DFT results

According to r²SCAN, Ba₂KO₆I (R3̄) has a cell length a of 6.212 Å and a c of 14.61 Å.